CdZn3Te4 (space group R3m), +4.5% uniaxial strain along [11-20]
functional: evGW0@r2SCAN
computed energy band gap: 2.1 eV